Q: What does DFT-PBEsol give for the (110) surface of MnFeAl2 [Fm-3m] (4.1 Å film)?
A: The work function is 4.57 eV.

Task: estimate the DFT-PBEsol result for a (11-20) film of Zr4GeC2As (about 8 Å thick).
Answer: density of states within about 0.2 eV of the Fermi level 0.417 states/eV per atom

Q: What does DFT-HSE06 give for a (110) film of Zr2NbAg (approx. thickness 7 Å, Cd instead of the outermost Ag)?
A: The calculated band gap is 0.00 eV.

Q: What does r2SCAN+D3(BJ) give for the (010) surface of Cd2OS [Cm] (3.9 Å film)?
A: The ionization potential is 6.29 eV.

Task: estimate the DFT-r2SCAN result for tetragonal Zr2Nb [P4/nmm, #129].
Answer: lattice constant a 3.346 Å and lattice constant c 11.55 Å

Q: What does DFT-HSE06 give for tetragonal ordered La2Ni3PtSi0.5Ge3.5 [I-42m, #121]?
A: The energy of formation is -0.84 eV per atom.

Task: estimate the DFT-PBEsol result for a Zn substitutional on Ge (6-fold site) in orthorhombic CaGe2O5 [Pbam, #55] (1 out of 8).
Answer: substitution energy 4.42 eV

Task: estimate the DFT-HSE06 result for a (100) film of NbPd (slab thickness of about 9 Å, surface indexed in the ordered cell).
Answer: calculated band gap 0.00 eV

Q: What does HISS give for the tetragonal PdZn8(110) surface [I4/mmm, #139] (11.5-Å-thick slab)?
A: The work function is 4.35 eV.

Q: What does DFT-HSE06 give for the tetragonal Fe3Co2(001) surface [I4/mmm, #139] (14.1-Å-thick slab) (remark: doubtful: it includes the strain energy of another functional's geometry)?
A: The surface energy is 2.59 J/m².

Task: estimate the r2SCAN+SOC result for the hexagonal MgScGa(10-10) surface [P63/mmc, #194] (8.2-Å-thick slab).
Answer: work function 3.84 eV

Task: estimate the r2SCAN+rVV10 result for the tetragonal V2MoCr(110) surface [P4/mmm, #123] (6.3-Å-thick slab).
Answer: density of states within about 0.2 eV of the Fermi level 1.182 states/eV per atom

Q: What does DFT-PBEsol give for In substituting for Cd (next to 3 S and 1 Te) in MgCd2STe2 [P3m1] (1 in 8) (remark: doubtful)?
A: The net spin moment of the cell is 0.106 μB and the largest spin moment on one atom is 0.023 μB.

Q: What does DFT-PBEsol give for AgCu2Al2 [P4/mbm]?
A: The lowest optical phonon at the zone centre (negative if imaginary) is 29.64 cm⁻¹.

Task: estimate the WC result for a (10-11) film of Ta7Cr6 (approx. thickness 8 Å, W instead of the outermost Cr).
Answer: work function 3.75 eV

Task: estimate the BEEF-vdW result for the monoclinic Cs4RuO4(010) surface [C2/m, #12] (13.2-Å-thick slab) (remark: doubtful: it includes the strain energy of another functional's geometry).
Answer: surface energy 0.44 J/m²